Calculated properties

Calculations on BaAu2GeSe2S2 [C2] with r²SCAN and r²SCAN+rVV10 yield an ε(0) of 12.6.

Calculations on tetragonal spinel FeCr₂O₄ with r²SCAN+U and HSE06 yield an ε(0) of 15.0. As measured, FeCr2O4 (chromite, Fd-3m) has a static permittivity of 11.

Calculations on Y₄GeO₈ [Pnma, orthorhombic] with DFT-r2SCAN yield an ε(0) of 13.3.

With r²SCAN+rVV10 and PBEsol+U, we obtain for the rubidium manganese antimonide RbMnSb [P4/nmm, tetragonal] an ε(0) of 11.0.

Calculations on LaInTeO₆ [P312, trigonal] with DFT-r2SCAN yield an ε(0) of 13.6.

With r²SCAN and r²SCAN+rVV10, we obtain for the Ca-Bi compound Ca₃Bi₂ [P3̄m1, trigonal] an ε(0) of 15.6.

With r²SCAN and r²SCAN+rVV10, we obtain for LiSn(NH₂)₃ [P2₁/c, monoclinic] an ε(0) of 4.8.

Calculations on AgHgPS4 [Pc] with DFT-r2SCAN yield an ε(0) of 13.2.

Calculations on Li₅NCl₂ [R3̄m, rhombohedral] with DFT-r2SCAN yield an ε(0) of 9.8.

With DFT-r2SCAN, we obtain for Pb₃(SeO₃)₂I₂ [C2/c, monoclinic] an ε(0) of 24.1.

With r²SCAN and r²SCAN+rVV10, we obtain for the zinc gallium aluminum telluride ZnGaAlTe₄ [I4̄, tetragonal] an ε(0) of 10.6.

With r²SCAN and HSE06, we obtain for the lanthanum magnesium niobium oxide La₂MgNbO₆ [P2₁/c, monoclinic] an ε(0) of 24.6.

With DFT-r2SCAN, we obtain for the barium indium rhodium oxide Ba₃InRhO₆ [R3̄c, rhombohedral] an ε(0) of 14.5.

Calculations on ordered Mg₀.₂₅Cd₀.₇₅O [Cmmm, orthorhombic] with DFT-r2SCAN yield an ε(0) of 18.6.

With r²SCAN and r²SCAN+rVV10, we obtain for the bismuth scandium telluride BiScTe₃ [R3m, rhombohedral] an ε(0) of 34.3.

Calculations on BaMn(CO₃)F₂ [P6₃/m, hexagonal] with r²SCAN+U and HSE06 yield an ε(0) of 12.3.

Calculations on the thallium platinum oxide Tl₂Pt₂O₇ [Fd3̄m, cubic] with DFT-r2SCAN yield an ε(0) of 15.7.

Calculations on La2O2(CN2) [P-3m1] with DFT-r2SCAN yield an ε(0) of 13.1.

Calculations on the vanadium selenide V₂Se₉ [C2/c, monoclinic] with r²SCAN+rVV10 and PBEsol+U yield an ε(0) of 13.3.

Calculations on the potassium yttrium sulfide KYS₂ [R3̄m, rhombohedral] with r²SCAN and r²SCAN+rVV10 yield an ε(0) of 10.6.

Calculations on the Y-Nb-Pt-Sn compound YNbPt₂Sn₂ [Pmn2₁, orthorhombic] with DFT-r2SCAN yield an ε(0) of 22.3.

With r²SCAN+U and HSE06, we obtain for FeSbO₄ [Cmmm, orthorhombic] an ε(0) of 14.8.

Calculations on the barium tin vanadium oxide BaSnV₂O₈ [P3̄, trigonal] with DFT-r2SCAN yield an ε(0) of 10.9.

With r²SCAN and HSE06, we obtain for TbCu(SO₄)(OH)₃ [Pnma, orthorhombic] an ε(0) of 7.7.

Calculations on BaSnTeO6 [P312] with DFT-r2SCAN yield an ε(0) of 9.3.

With r²SCAN and r²SCAN+rVV10, we obtain for SrGeSe₃ [C2/m, monoclinic] an ε(0) of 12.2.

Calculations on NiS₆F₂ [C2/m, monoclinic] with r²SCAN and r²SCAN+rVV10 yield an ε(0) of 6.3.

Calculations on AgAuS4 [P2/c] with DFT-r2SCAN yield an ε(0) of 14.2.

Calculations on YBiCu₂O₂S₂ [P4mm, tetragonal] with DFT-r2SCAN yield an ε(0) of 35.8.

With DFT-r2SCAN, we obtain for LaSnF7 [P21] an ε(0) of 6.5.

With r²SCAN and r²SCAN+rVV10, we obtain for the strontium gallium telluride SrGa₂Te₄ [I422, tetragonal] an ε(0) of 13.0.

Calculations on Fe₅O₄F₈ [Cmmm, orthorhombic] with r²SCAN+U and HSE06 yield an ε(0) of 12.5.